First-principles data

DFT-PBEsol predicts that Ru4Al3Sn (No. 47) has a B0 of 216 GPa.
SevenNet-0 (machine-learned potential) gives ordered TaTiGe0.5Si0.5 (No. 99) a B0 of 185 GPa.